MACE-MPA-0+D3(BJ) (machine-learned potential) gives ordered In0.5Ga0.5N (P3m1) (P3m1-ordered, unlike-pair fraction 50%) an energy relative to the P3m1 order with 25% unlike pairs of -6.930 meV/atom.